Computed values

Au4BaIn2 in I4/mmm by r2SCAN meta-GGA => formation energy per atom -0.49 eV/atom
Cl6GeHf in P-31c by r2SCAN+rVV10 => m*_DOS (electrons) 25 m0, effective density of states in the conduction band at 300 K 3.1e+21 per cm³, gap to the next-higher conduction band 0.00 eV, valence-band hole effective mass 3.2 m0, hole DOS mass mdh 9.0 m0, effective density of states at the valence band edge at 300 K 6.8e+20 per cm³
CoIrRuTa in Pmmm by r2SCAN meta-GGA => total DOS at the Fermi energy calculated with SOC 0.66 per eV per atom, cohesive energy with SOC 6.54 eV/atom
SbSn3Te4 in I4/mmm by r2SCAN+rVV10 => interband imaginary permittivity ε″ at 0.5 eV 40, interband imaginary permittivity ε″ at 0.75 eV 93, interband imaginary permittivity ε″ at 1 eV 64, interband imaginary permittivity ε″ at 1.25 eV 62, interband imaginary permittivity ε″ at 1.5 eV 56, interband imaginary permittivity ε″ at 2 eV 30
ScSr3Zn4 in P4/mmm by r2SCAN meta-GGA => ratio of absorption cross-section to particle volume for a small sphere suspended in water at wavelengths of 400 to 700 nm 30 μm²/μm³, ratio of absorption cross-section to particle volume for a small sphere suspended in water at wavelengths of 700 to 1350 nm 7.2 μm²/μm³
Si3Y4Zr in P-31m by r2SCAN meta-GGA => 4d-projected local density of states at the Fermi level per eV per yttrium atom 0.54, 4d-projected local density of states at the Fermi level per eV per zirconium atom 1.39, 3p-projected local density of states at the Fermi level per eV per silicon atom 0.12
Ag4Br2S in P2_1/m by r2SCAN+rVV10 => b-axis hole mass mh,b 0.81 m0, hole mass 11° off the a-axis 1.8 m0, mh at 11° to the (001) plane normal 6.7 m0
AlBiO3 in Pmc2_1 by r2SCAN shifted to the HSE06 gap => RI at 589 nm (along a) 2.37, index of refraction for b-polarized light (589 nm) 2.28, refractive index along the c axis at 589 nm 2.22
AuBaO2 in P6_3/mmc by r2SCAN meta-GGA => electric field gradient Vzz at Ba 15.5 ×10²¹ V/m², (Vxx − Vyy)/Vzz at the Ba site 0.00, magnitude of e²qQ/h at the Ba site 88.2 MHz, highest NQR transition frequency for Ba 44.1 MHz, electric field gradient Vzz at O 4.60 ×10²¹ V/m², (Vxx − Vyy)/Vzz at the O site 0.01
inverse Heusler Fe2RhSi by r2SCAN meta-GGA => average Bader charge of Fe 0.31 e, average Bader charge of Rh -0.94 e, average Bader charge of Si 0.32 e
La2Ni3PdSi4 in P-4m2 by r2SCAN meta-GGA => average Bader charge of La 1.53 e, average Bader charge of Ni -0.62 e, average Bader charge of Pd -0.92 e, average Bader charge of Si -0.07 e
BiAtCl2 in C2/m by r2SCAN+rVV10 => hole DOS mass mdh 2.5 m0, effective density of states at the valence band edge at 300 K 9.8e+19 per cm³, energy spacing of the two uppermost valence bands 0.00 eV
C26H18Mn4N20O10 in P-1 by r2SCAN+rVV10 => electron occupation of the 2p subshell per nitrogen atom 3.2, nitrogen 2p band centre (filled states only, Fermi level at zero) -6.12 eV, electron occupation of the 1s subshell per hydrogen atom 0.6, hydrogen 1s band centre (filled states only, Fermi level at zero) -7.74 eV
Ca3Ga2Sn2 in Immm by r2SCAN meta-GGA => total DOS at the Fermi energy calculated with SOC 0.25 per eV per atom
La8Ir3AsTe4 in R-3m, 193Ir Mössbauer spectrum by r2SCAN+rVV10 => iridium isomer shift referenced to metallic iridium 3.58 mm/s
CoGa4Ni2 in I4/mmm by r2SCAN meta-GGA => reflectance at 450 nm 45 %, reflectance at 550 nm 49 %, reflectance at 633 nm 47 %, reflectance at 650 nm 47 %